Formula & Symmetry & Functional & Remark & E$_{form}$ [eV/atom] \\
\hline
BaMnAs & P4/nmm & MACE-MPA-0 (machine-learned potential) & doubtful: it includes the strain energy of another functional's geometry & -0.5 \\
tetragonal Fe$_4$CoMn$_3$ & No. 123 & hybrid DFT (HSE06) & doubtful & 0.1 \\
orthorhombic BaAuGa$_2$ & No. 63 & DFT (r2SCAN) & - & -0.6 \\
hexagonal Ta$_2$Nb$_2$VN$_5$ & No. 187 & PET-OMat-S (machine-learned potential) & - & -1.2 \\
rhombohedral Fr$_3$Rb$_2$AgSbP & No. 160 & DFT (r2SCAN) & - & -0.4 \\
rhombohedral Sr$_3$BiO$_6$ & No. 148 & DFT (PBEsol) & - & -2.1 \\
monoclinic Li$_2$CrF$_4$ & No. 12 & hybrid DFT (HSE06) & - & -2.9 \\
orthorhombic CdAlNO & No. 26 & hybrid DFT (HSE06) & - & -1.4 \\